{"compound": "inverse perovskite Ba3OPb", "method": "DFT (LDA)", "heat of formation [eV per atom]": -1.60}